Simulation summary

- AgSi26C27 (100) surface (F-43m): r2SCAN γ_surf 3.17 J/m^2
- Ti4AgGaC2 (P-6m2): r2SCAN ρ 5.89 g/cc, energy above the lowest-energy combination of other phases 50 meV per atom, cohesive energy Ec 5.65 eV/atom, density of states at the Fermi level 0.47 per eV per atom
- K3W2N5 (120) surface (I4_1): r2SCAN vacuum work function 3.75 eV
- CdZnTe2 (I-42d), neutral Zn-site vacancy: r2SCAN change in net magnetic moment per vacancy 0.00 Bohr magnetons
- Zr3Sn (Pm-3m): r2SCAN weighted surface energy γ̄ (Wulff shape) 1.497 J/m^2, flatness of the crystal's equilibrium form 1, elongation of the equilibrium morphology 1, Wadell sphericity of the Wulff polyhedron 0.93, E_form (5 nm NP) -0.123 eV/atom
- TiWCu (103) surface (P4/nmm): r2SCAN γ_surf 2.59 J/m^2
- CaNiGa2 (130) surface (Cmcm), spin-restricted: r2SCAN vacuum work function 3.59 eV
- Ba3MnNb2O9 (barium manganese niobate) (P-3m1): r2SCAN formation energy from the elements -3.07 eV/atom
- ThHOCl (R-3m): DD-RSH-CAM calculated Eg (DD-RSH-CAM) 6.40 eV
- Mn5Fe (P-3m1): r2SCAN ρ 6.72 g/cc, energy above the lowest-energy combination of other phases 80 meV per atom, cohesive energy Ec 3.39 eV/atom, density of states at the Fermi level 0.40 per eV per atom
- GeSb2Te4 (GST-124) (R3m): vdW-DF-cx ρ 6.47 g/cc, energy above the lowest-energy combination of other phases 12 meV per atom [expt.: GeSb2Te4 (stable, layered, R-3m): density = 6.467 g/cm³ (calculated from lattice parameters)]
- Fe5Ir (131) surface (Cmmm): r2SCAN vacuum work function 4.90 eV
- Co-åkermanite (Ca2CoSi2O7), (111) surface: r2SCAN γ_surf 1.07 J/m^2
- Ca5Zn3 (001) surface (I4/mcm): RPBE hydrogen adsorption energy calculated with the RPBE functional -0.42 eV
- monoclinic Gd2MoO6: r²SCAN+rVV10 ρ 7.16 g/cc, energy above the lowest-energy combination of other phases -58 meV per atom, cohesive energy Ec 6.72 eV/atom
- YAl7N8 (Cm), Sr incorporated on the Y sublattice: r²SCAN, against HSE06's band edges acceptor CTL w.r.t. VBM 1.67 eV, deepest defect energy level (above the VBM or below the CBM, whichever is closer) 1.67 eV, defect luminescence band maximum 2.12 eV, classical barrier for nonradiative carrier capture 1.53 eV